According to HSE06 ΔSCF on r2SCAN+rVV10 geometries, a Hf atom (bonded to 3 N and 5 C, and to Si of the surface) of intact adsorbed HfCp(NMe2)3 on clean Si(100)-p(2×2) with buckled dimers (coverage = 0.85/nm2) (remark: not checked against measurements; partly dissociated, with a bond stretched by over 18%; less sure, as electrons probably drifted into a level that the hole pulls down; less sure for a transition metal in a compound) has a Hf 4f7/2 XPS chemical shift relative to hafnium bonded to 3 N and 5 C in gaseous cyclopentadienyl tris(dimethylamino)hafnium of 1.17 eV.

According to RPBE//rev-vdW-DF2, the reaction CHNH2* → CNH2* + H* on Si-terminated hexagonal MoSi2(10-11) has an E_a from the adsorbed reactant of 0.69 eV.

According to transition-state theory on ωB97M-V//r2SCAN+rVV10, HfCl4 adsorbed on a full inhibitor layer of (dimethylamino)trimethylsilane (bound by SiMe3(NMe2) + H* → SiC3H9* + C2H7N; 3.4 per nm²), less one molecule per cell, on amorphous InGaZnO4 with 6.9×10¹⁴ OH/cm² (A = 1.16 nm², P = 10 Pa) (remark: not checked against measurements; it binds more strongly between the inhibitors; one patch of a glass that a learned potential made; the slab has a lower form; with estimated vibrations) has a lg θ_eq for molecular adsorption at 250 °C, with no reactions considered of -8.0.

According to binary-encounter-Bethe (BEB) theory on Hartree-Fock orbitals with an ωB97M-V threshold, gaseous Sn(allyl)Cl3 (name: (allyl)trichlorotin) (remark: not checked against measurements) has a total electron ionization cross section at 10 eV of 0.0491 Å², a total electron ionization cross section at 12 eV of 0.370 Å², a total electron ionization cross section at 15 eV of 2.13 Å², a total electron ionization cross section at 20 eV of 6.64 Å², a total electron ionization cross section at 30 eV of 13.0 Å² and a total electron ionization cross section at 50 eV of 18.1 Å².

According to r2SCAN meta-GGA, an O vacancy with 2 neighboring O replaced by 2 N, near the a-HfO2/a-In3GaZn2O8 interface (0.1 Å into the a-HfO2 from interface 1) (remark: one site in one model; shallow levels aren't counted; the defect moves or rebonds away from this site; includes a wider rearrangement of the stack) has an equilibrium trap charge state with E_F at E_v of a-In3GaZn2O8 of 4 e and a stable charge state with the Fermi level at the conduction band minimum of a-In3GaZn2O8 of 0.00 e.

According to PBE0-D3(BJ) on r2SCAN+rVV10 geometries, the reaction B-O + NH3 → B-NH2 + H-O of one molecule with one B-O bond in borophosphosilicate glass with three B and two P to 14 Si (modelled as Si28B6P4O75) (at one 1.36 Å bond picked as typical, with the attacked B bonded to 3 O, and the leaving O to 1 B and 1 Si at an angle of 127° to the bond) (remark: the same calculation in r2SCAN+rVV10 missed its lab check on reaction energies; the glass is a bond-switching model) has a net reaction energy E_rxn (reference: molecule in vacuum and empty glass matrix, negative values favorable) of 0.00 eV.

At the r2SCAN+rVV10 level, MoO2Cl2 adsorbed on a full inhibitor layer of (diethylamino)trimethylsilane (bound by SiMe3(NEt2) + H* → SiC3H9* + C4H11N; 2.8 per nm²) on amorphous SiO2 with 4.1×10¹⁴ OH/cm² (surface cell area 1.45 nm²) (remark: not checked against measurements; one patch of a glass that a learned potential made; the slab has a lower form) shows an energy change on adsorption of the intact molecule (negative if bound) of -0.47 eV.

At the B2GP-PLYP-D3(BJ)//ωB97X-D3(BJ) level, the gas-phase dissociative electron attachment e⁻ + MoF5(NHMe) → MoF4(NHMe)⁻ + F (remark: not checked against measurements) shows a thermodynamic threshold energy at 0 K of 1.05 eV.

At the optB88-vdW//rev-vdW-DF2 level, dissociation of adsorbed HCl into Cl* and H* on Mo(110) at a Cl precoverage of 8.0 nm⁻² (supercell area of 1.12 nm²) (remark: the same calculation in rev-vdW-DF2 missed its lab check on clean surfaces' barriers; the layer rearranges into a higher form than its reference, and a lower one may exist; the saddle is mainly another motion than the bond's breaking) shows an E_a from the adsorbed reactant of 0.40 eV and an activation energy of the reverse reaction from the separately adsorbed products of 1.65 eV.

At the r2SCAN meta-GGA level, monoclinic (P21/c) ZrO2 with Al on 12.5% and Si on 6.25% of cation sites and compensating vacancies on 3.12% of O sites (unstressed, disorder represented by a single Zr26Al4Si2O62 quasirandom cell) (remark: not checked against measurements; the monoclinic phase is strongly distorted) shows a mean optical dielectric constant of 4.48.

According to r2SCAN with HSE06 band edges, Fe substituting for Al (Fe(Al)) in zincblende AlAs (F-43m) (remark: such peaks were too low in GaN; this method missed its lab check on levels) has a peak photon energy emitted if hole capture by the -1 charge state is radiative of 1.15 eV.

According to ωB97M-V without VV10//ωB97X-D3(BJ), gaseous WCl2(OH) (name: dichloro(hydroxo)tungsten) has a total dipole moment of 2.05 D.